| Compound | Space group | System | Theory | Remark | Distance from the C atom to its nearest neighbour, O (charge +6) [Å] | Displacement of the C atom from the lattice site (charge +6) [Å] |
|---|---|---|---|---|---|---|
| tetragonal BTO | P4mm | substitutional carbon impurity at the oxygen site (CO), on the 2c site with 2 Ti neighbours at a mean 1.99 Å | DFT-r2SCAN | the perfect host is probably unstable at 0 K | 1.29 | 2.50 |